ωB97M-V//PBE0-D3(BJ) run on gas-phase reaction SiH2F2 → SiHF + HF (remark: this method missed its lab check on main-group barriers) finished: activation enthalpy at 298 K (one step) = 364.5 kJ/mol
r2SCAN meta-GGA run on amorphous InGaZnO_x (In/Ga/Zn molar ratio 1/1/2), O atom (bonded to 1 In, 1 Ga and 1 Zn; 2.68 Å from the defect) at an O vacancy holding one H (charge +1; as H on metal; the missing O was bonded to 2 Ga and 1 Zn; nearest metals Ga at 1.8 Å, Ga at 2.1 Å, Ga at 3.2 Å, Zn at 3.4 Å and Zn at 3.4 Å) (remark: not checked against measurements; a learned potential made the glass; includes a lasting rearrangement of the glass; without the cell's charged background, about 0.2 eV higher per unit of positive charge; with the core hole its sign may differ) finished: initial-state O 1s binding-energy shift (relative to its element's mean in the defect-free film) = 0.16 eV, initial-state O 1s binding-energy shift (relative to the same atom without the defect) = 0.06 eV
DFT (PBEsol) run on β-Si3N4(0001) with 6.0 NH2/nm² and 6.0 NH/nm², band of the N-H stretch of weakly hydrogen-bonded NH bonded to two Si (mixed with the antisymmetric N-H stretch of NH2 bonded to Hf and Si; one mode per cell) at the reacting site after the step N-H* + Hf(NEtMe)4 → N-Hf(NEtMe)3* + HNEtMe, lateral cell size 1.5 nm² (remark: not checked against measurements; the product may have lower forms) finished: infrared intensity (per cell, field normal to the surface) = 5.8 km/mol
r²SCAN+rVV10 run on OH adsorbed on 4H-SiC(0001), with one OH on each top Si atom, associative (non-dissociative) adsorption at 1.02 nm⁻² (remark: a self-trapped state could be lower; the gap nearly closes, so it's sensitive to the cell and method; an idealized termination; at best metastable, as a reacted form is lower in r2SCAN+rVV10) finished: nonlocal dispersion term of the adsorption energy = -0.09 eV, zero-point energy change on adsorption = 0.15 eV, highest harmonic wavenumber of the adsorbate = 3882 cm-1
HSE06 on r²SCAN geometries run on amorphous In-Ga-Zn oxide (In:Ga:Zn = 4:2:3), O atom (bonded to 1 Ga and 2 Zn; 3.69 Å from the defect) at interstitial H (charge -1; as a hydroxyl; nearest metals Zn at 2.4 Å, Zn at 2.4 Å, Ga at 2.5 Å, Zn at 2.6 Å and Ga at 2.8 Å) (remark: such values missed their lab check; a learned potential made the glass; it may ionize in a larger cell; metals trap two of the electrons, and in HSE06 such forms are almost never as stable as charge +1) finished: quadrupole coupling C_Q of ¹⁷O = 4.10 MHz
LAK + Landauer transport run on H at the (11-21)[1-100] symmetric tilt grain boundary in hcp Ru, interstitial, 4.77 solute atoms/nm² (remark: the same calculation in r2SCAN missed its lab check on pure metals' clean boundaries; the solute hardly binds there; the solute's site lies off the boundary plane) finished: specific resistance added to the clean boundary's = 0.049 fΩ m², specific resistance = 0.447 fΩ m², mean electron reflection probability = 41.3 %, Landauer conductance per area = 0.9235 ×10¹⁵ S/m²
RPBE on rescaled PBEsol geometries run on Mo (Im-3m), (411) face, non-reconstructed, misoriented from the (211) plane (remark: not checked against measurements) finished: work function = 3.64 eV [lab value: Mo (bcc, Im-3m): work function 4.6 eV]
PBEsol (partly with r²SCAN force constants) + T-matrix and Boltzmann transport run on zinc indium gallium oxide ZnInGaO4 (R3m), Al substituting for Ga, ordered model, q = 0, defect density 1e20 cm⁻³, orientational average (remark: the same calculation in r2SCAN missed its lab check; the real, disordered material conducts heat much less well) finished: lattice thermal conductivity at 300 K (with only the defect's mass change) = 22.7 W/(m K), lattice thermal conductivity at 300 K (with only the defect's force-constant change) = 23.0 W/(m K)
a collision-limit estimate on ωB97M(2)//PBE0-D3(BJ) with Lindemann falloff run on gas-phase reaction Al(CH3)2Cp → Al(CH3)2 + Cp (remark: not checked against measurements) finished: log10 of an upper bound on the rate constant in s⁻¹ (300 °C, in 100 Pa of N2) = -11.6
transition-state theory on HSE06-D3(BJ)//r²SCAN+rVV10 run on a-Ta2O5 (4.7 OH/nm²), reaction [C2H5O]* + MoO2Cl2 → Cl* + [C2H5O]MoO2Cl at a full inhibitor layer of ethanol (bound by EtOH + OH* → C2H5O* + H2O; 4.7 per nm²), less one molecule per cell,, 1.27 nm² supercell, gas pressure 10 Pa (remark: not checked against measurements; no saddle was found; one patch of a glass that a learned potential made; the products lie above the transition state; the slab has a lower form; with estimated vibrations) finished: log10 of the reaction probability per collision (400 °C) = -0.3
r²SCAN+rVV10 run on non-crystalline MgSiO3, reaction Si-O + NH3 → Si-NH2 + H-O of one molecule with one Si-O bond, at one 1.56 Å bond picked for a low transition state and for a low product, with the attacked Si bonded to 4 O, and the leaving O to 1 Si and 1 Mg at an angle of 135° to the bond, with the molecule beside it, before it reacts (remark: a learned potential made the glass; other bonds change too) finished: distance from the attacked Si to the leaving O = 1.57 Å, distance from the attacked Si to the molecule's N = 3.14 Å, distance from the molecule's N to the transferred H = 1.02 Å, distance from the leaving O to the transferred H = 2.31 Å
detailed balance with unit sticking on RPBE//rev-vdW-DF2 run on AlH2Cl/W(110) (remark: the same calculation in rev-vdW-DF2 missed its lab check on binding energies; some starts fell apart, so it may be short-lived) finished: log10 of the desorption rate constant in s⁻¹ (200 °C) = -13.4, log10 of the desorption rate constant in s⁻¹ (300 °C) = -8.2, log10 of the desorption rate constant in s⁻¹ (400 °C) = -4.6
r²SCAN + T-matrix and Boltzmann transport run on gallium arsenide GaAs, Sr substituting for Ga, 1×10²⁰ cm⁻³ defects in the -1 charge state, Sr displaced from the lattice site on relaxation, without phonon–carrier scattering (remark: this method missed its lab check on dopants that give free carriers; rough, as an atom is too loosely held to be harmonic) finished: mean phonon-defect scattering rate from the mass change alone (0.5 THz) = 0.00074 ns⁻¹, mean phonon-defect scattering rate from the mass change alone (1 THz) = 0.015 ns⁻¹, mean phonon-defect scattering rate from the mass change alone (1.5 THz) = 0.14 ns⁻¹, mean phonon-defect scattering rate from the mass change alone (2 THz) = 1.3 ns⁻¹, mean phonon-defect scattering rate from the mass change alone (3 THz) = 2.2 ns⁻¹, mean phonon-defect scattering rate from the mass change alone (4 THz) = 0.40 ns⁻¹
PBEsol (partly with r²SCAN force constants) + T-matrix and Boltzmann transport run on cassiterite (SnO2), Sc substituting for Sn, charge state -1, free-carrier scattering neglected, defect concentration 1 × 10²⁰ cm⁻³ (remark: the same calculation in r2SCAN missed its lab check on dopants that give free carriers; the defect's scattering is probably a little low) finished: mean phonon-defect scattering rate from the force-constant change alone (1.5 THz) = 0.12 ns⁻¹, mean phonon-defect scattering rate from the force-constant change alone (2 THz) = 0.63 ns⁻¹, mean phonon-defect scattering rate from the force-constant change alone (3 THz) = 27 ns⁻¹, mean phonon-defect scattering rate from the force-constant change alone (4 THz) = 13 ns⁻¹, mean phonon-defect scattering rate from the force-constant change alone (6 THz) = 18 ns⁻¹, mean phonon-defect scattering rate from the force-constant change alone (8 THz) = 29 ns⁻¹
HSE06 hybrid DFT run on low quartz (SiO2), Cu interstitial defect, in the energetically most favorable arrangement on its migration route (remark: not checked against measurements) finished: lowest principal value of the elastic dipole (positive if it expands the crystal) (charge +1, Fermi level at the valence band top) = 0.6 eV, middle principal value of the elastic dipole (positive if it expands the crystal) (charge +1, Fermi level at the valence band top) = 0.8 eV, highest principal value of the elastic dipole (positive if it expands the crystal) (charge +1, Fermi level at the valence band top) = 3.8 eV
RPBE//rev-vdW-DF2 run on reaction Al(CH3CH(CH2)CH3)2(Cp)* → Al(CH3CH(CH2)CH3)(Cp)* + CH3CH(CH2)CH3* on Al-terminated θ-CuAl2(001) finished: energy of the transition state relative to the gas-phase reactant = 0.71 eV